Simulation summary

Calculations on CuSi3P4 [I-42m] with r2SCAN meta-GGA yield a density of 3.15 g/cm^3, a decomposition energy (negative if stable) of 78 meV/atom, a cohesive energy of 4.11 eV per atom and a DOS at the Fermi level of 0.34 per eV per atom.

Calculations on Li4BeN2 [R-3m] with r²SCAN+rVV10 yield a density of 1.67 g/cm^3, a decomposition energy (negative if stable) of -15 meV/atom and a cohesive energy of 3.57 eV per atom.

With r²SCAN+rVV10, we obtain for NaTe3 [P4/nmm] a density of 5.34 g/cm^3, a decomposition energy (negative if stable) of 82 meV/atom, a cohesive energy of 2.55 eV per atom and a DOS at the Fermi level of 0.24 per eV per atom.

Calculations on TiVN3 [Cc] with r2SCAN meta-GGA yield a density of 3.13 g/cm^3 and a cohesive energy of 5.85 eV per atom.